DFT results

| formula | symmetry | theory | ΔE_f [eV per atom] |
|---|---|---|---|
| Ag15Al8RhB8Se32 | P-4 | r²SCANh | -0.4 |